First-principles data

crystal & symmetry & functional & theoretical smallest direct gap [eV] \\
\hline
YSc$_2$Ga$_2$N$_5$ & R3m, rhombohedral & HSEsol & 2.473 \\